Computed values

We ran HSE06 on the (001) surface of Ba3GeO (Pnma) (14.9 Å film) and found that its avg. NN distance rNN is 2.781 Å, its slab thickness d between the centres of the outermost atoms is 14.09 Å and its shortest nearest-neighbor distance is 2.498 Å.

We ran HSE06 on the (010) surface of HfO2 (Pbcn) (11.4 Å film) and found that its ionization potential (IP) is 7.92 eV.

We ran LDA on a substitutional Bi impurity at the Mg site in AlB2-type magnesium diboride (P6/mmm) (1 in 8) and found that its ΔE_sub is 3.59 eV.

We ran r²SCAN+SOC on a neutral F vacancy (2-fold site) in TlCuF3 (I4/mcm) (30-atom cell) and found that its density of electronic states g(E) within roughly 0.4 eV on either side of the Fermi level is 0.302 states/eV per atom.

When the (101) surface of Sr2YCu3O6 (P4/mmm) (3.6 Å film) is calculated with BEEF-vdW, the E_vac − EF is 4.55 eV.

When Ag substituting for Pb (8-fold site) in PbZrO3 (Pbam) (1 in 8) is calculated with HSE06 (remark: doubtful: it includes the strain energy of another functional's geometry), the ΔE_sub is 3.19 eV.

When NiIn3(100) (P42/mnm) (10.1 Å film) is calculated with HSEsol, the computed bandgap is 0.00 eV.

We ran r²SCAN+rVV10 on Mg3Y3Ir2Al (P31m) and found that its density of electronic states g(E) within roughly 0.4 eV on either side of the Fermi level is 0.575 states/eV per atom.

We ran LDA on a substitutional Se impurity at the P site (4-fold site) in Na3Ca3AlP4 (P63mc) (1 in 16) (remark: doubtful: it includes the strain energy of another functional's geometry) and found that its ΔE_sub is -0.46 eV.

When the (100) surface of alpha-VIr (Cmmm) (11.5 Å film) is calculated with r2SCAN, the density of electronic states g(E) within roughly 0.2 eV on either side of the Fermi level is 1.023 states/eV per atom.

We ran PBEsol+D3(BJ) on AuSn3Sb(001) (P21/c) (11.9 Å film) (remark: doubtful) and found that its density of electronic states g(E) within roughly 0.2 eV on either side of the Fermi level is 0.486 states/eV per atom.

We ran EAM (force field) on WPd3(100) (Pmmn) (4.5 Å film) and found that its E_surf is 1.40 J/m².